BaZn2As2 [Pnma], -3% uniaxial strain along [100] by DFT-LDA => strain energy 4.706 meV atom⁻¹, tension-positive uniaxial stress -2.185 GPa
rhombohedral NiFe [No. 166], +1% (0001) biaxial strain by GGA-PBEsol (remark: doubtful) => strain energy 2.666 meV atom⁻¹